Computed values

When Fe on Si's site in diamond cubic Si [Fd-3m] (charge 0, spin 2, about Cs symmetry, nucleus: Si with 4 Si at 2.33 to 2.36 Å, 3.9 Å from the atom with the most spin, mean of 2 alike) is calculated with r2SCAN on HSE06 geometries, the site spin magnetisation (Voronoi-cell integration) is 0.029 electrons.
We ran rev-vdW-DF2//r2SCAN+rVV10 on a neutral C atom on N's site in clean (10-10) face of InN (lateral cell area of 1.61 nm²) (remark: r2SCAN+rVV10 missed its lab check) and found that its energy change on moving the atom from the sixth layer to the top layer is -0.43 eV, its E_seg(6→2), negative = favourable is -0.41 eV, its ΔE_seg(L6→L3), negative for favourable segregation is -0.16 eV and its energy change on moving the atom from the sixth to the fourth layer is -0.11 eV.
When the gas-phase dissociative ionization e⁻ + dmamp → (CH3)2NCH2C(O)CH3 + CH3⁺ + 2 e⁻ (parent molecule: 1-dimethylamino-2-methyl-2-propoxyl radical) is calculated with B2GP-PLYP-D3(BJ)//ωB97X-D3(BJ) (remark: not checked against measurements), the thermochemical onset at 0 K is 9.76 eV.
We ran one-shot HSE06 on r2SCAN+rVV10 orbitals and geometries on a t-HfO2 (110) slab in vacuum (P42/nmc, 6 cation layers) (indices for (a, b, c) = (3.6, 3.6, 5.2) Å, 2 NH3(ads) per 26 Å² on each side) (remark: not checked against measurements; the lowest empty level may be a vacuum state; the film left that phase as it relaxed, and what it became depends on the search; the phase may yet survive in DFT; sensitive to the arrangement of H; the k-mesh can miss a band edge) and found that its average electron affinity (EA) of the top and bottom surfaces is 0.62 eV and its calculated band gap Eg (counting any surface states) is 3.9 eV.
We ran binary-encounter-Bethe (BEB) theory on Hartree-Fock orbitals with an ωB97M-V threshold on gaseous CHClI2 (name: chlorodiiodomethane) (remark: not checked against measurements) and found that its ⟨σ_ion v⟩ for Maxwellian electrons at kT_e = 2 eV is 6.5e-16 m³/s, its ⟨σ_ion v⟩ for Maxwellian electrons at kT_e = 3 eV is 4.9e-15 m³/s, its ⟨σ_ion v⟩ for Maxwellian electrons at kT_e = 5 eV is 2.8e-14 m³/s and its ⟨σ_ion v⟩ for Maxwellian electrons at kT_e = 10 eV is 1.3e-13 m³/s.
When an In atom (bonded to 5 O; 3.55 Å from the defect) at interstitial H (charge -1; as H on metal; nearest metals Ga at 1.8 Å, In at 2.0 Å, In at 2.7 Å, In at 3.1 Å and In at 3.4 Å) in amorphous In-Ga oxide (In:Ga = 1:1) is calculated with r2SCAN (remark: such values missed their lab check, which had only other elements; a learned potential made the glass; usually not the lowest form at this charge; includes a lasting rearrangement of the glass), the C_Q (e²qQ/h) of ¹¹⁵In is -215 MHz and the electric field gradient asymmetry parameter is 0.58.
When an O atom (neighbours Zn at 1.99 Å (which has 4 O), Zn at 1.99 Å (4 O), Zn at 2.08 Å (4 O), In at 2.08 Å (4 O); 2.57 Å from the defect) at interstitial H (charge -1; as H on metal; nearest metals Zn at 1.7 Å, Zn at 1.7 Å, Zn at 2.6 Å, In at 3.0 Å and Zn at 3.1 Å) in amorphous InZnO_x (In/Zn = 1/3) is calculated with HSE06 ΔSCF on r2SCAN geometries (remark: not checked against measurements; a learned potential made the glass; usually not the lowest form at this charge; includes a lasting rearrangement of the glass; without the cell's charged background, about 0.2 eV higher per unit of positive charge), the XPS chemical shift ΔEb of the O 1s level relative to its mean in the defect-free film is 0.14 eV.
When a free-standing (-101) film of 8 cation layers cut from monoclinic (P21/c) Hf0.5Zr0.5O2 (Hf and Zr in alternate planes, 1×2 cell, bare) is calculated with r2SCAN+rVV10 (remark: not checked against measurements), the layer-resolved ECoN averaged over both slab faces, cation layer 1 from the surface is 4.8, the layer-resolved ECoN averaged over both slab faces, cation layer 2 from the surface is 6.8, the layer-resolved ECoN averaged over both slab faces, cation layer 3 from the surface is 6.9 and the layer-resolved ECoN averaged over both slab faces, cation layer 4 from the surface is 6.8.